First-principles data

| compound | case | method | remark | result |
|---|---|---|---|---|
| α-cristobalite SiO2(101) with 4.9 Q3 silanols (single Si-OH) per nm² | reaction O-Mo(NtBu)2(NMe2)* + H → O-Mo(NtBu)2* + HNMe2 (ligand's removal by a hydrogen atom; following O-H* + Mo(NtBu)2(NMe2)2 → O-Mo(NtBu)2(NMe2)* + HNMe2; the grafted Mo is bonded to one O of the surface), 1.63 nm² surface cell | RPBE//r2SCAN+rVV10 | not checked against measurements; the surface has already gained unpaired spins | activation barrier (from the adsorbed state) 0.16 eV |
| clean p(2×2)-reconstructed Si(100) surface with asymmetric dimers | reaction Ge2H6 → GeH3* + GeH3*, 1.18 nm² supercell | r2SCAN+rVV10 | this method missed its lab check on barriers; a lower path may exist | activation barrier (from the adsorbed state) 0.71 eV; transition-state energy (relative to the separated reactants) 0.00 eV |
| non-crystalline Si3N4 with 4.3 NH2 and 4.3 NH groups per square nanometre and MoOF3 grafted onto N by reaction of MoOF4 with a surface N-H group (HF released) | reaction MoOF3* + H2 → MoHOF2* + HF, 1.16 nm² supercell | r2SCAN+rVV10 | not checked against measurements; an unconfirmed saddle; its edge-sharing tetrahedra may be unusually reactive; one patch of a glass that a learned potential made; the slab has a lower form | activation barrier (from the adsorbed state) 1.49 eV; transition-state energy (relative to the separated reactants) 1.41 eV |
| clean Ge(001)-2×1 | reaction C2H2(g) → C2H2* (addition to dangling bonds; one C atom bonds to each site) at the two atoms of one dimer (bare Ge and bare Ge), 2.56 nm² cell | rev-vdW-DF2//r2SCAN+rVV10 | r2SCAN+rVV10 missed its lab check on barriers | activation barrier (from the adsorbed state) 0.22 eV; transition-state energy (relative to the separated reactants) -0.19 eV; reverse barrier 1.45 eV |
| otherwise bare Si(001)-2×1 with a single-atomic-layer Ge termination | reaction C(CH3)3* → H* + CH2C(CH3)2(g) (β-hydride elimination; the group's β H atom goes to a surface Ge atom that is two bonds from its site) at the two atoms of one dimer (Ge-C(CH3)3 and Ge-H), 2.36 nm² surface cell | HSE06-D3(BJ)//r2SCAN+rVV10 | not checked against measurements; a spin crossing wasn't calculated; a state with two lone dangling bonds may have a lower, spin-polarized form | activation barrier 2.06 eV; reverse barrier (from the adsorbed products) 1.12 eV; overall barrier (largest rise from any state to a later one, desorption included) 2.06 eV |